Simulation summary

2H-VS2 (P63/mmc) | r²SCAN+rVV10 | net spin moment 0.0 μ_B/atom
Li4CrHf3S8 (#166) | r2SCAN meta-GGA | net spin moment 0.2 μ_B/atom
MoMn3Ga2C2 (#156) | r2SCAN meta-GGA | net spin moment 0.0 μ_B/atom
Y2VIr4Ge3 (P-4m2) | r2SCAN meta-GGA | net spin moment 0.0 μ_B/atom